an O vacancy with added NH near the interface of amorphous Al2O3 on amorphous InGaZn4O7, 0.2 Å into the amorphous Al2O3 from interface 1 by TASK (remark: one site in one model; one charge is only metastable; the passivant doesn't stay bonded at the defect; the same calculation in HSE06 missed its lab check) → transition level above valence band of amorphous InGaZn4O7 (0/-2) 2.79 eV
zinc monoselenide (ZnSe), Se(Zn) defect, charge 0, atom: Zn with 4 Se at 2.37 to 2.49 Å, 4.7 Å from the defect by r2SCAN meta-GGA → Bader charge of Zn (ground state) 0.79 e, change in the Bader charge of Zn (from the perfect crystal) -0.01 e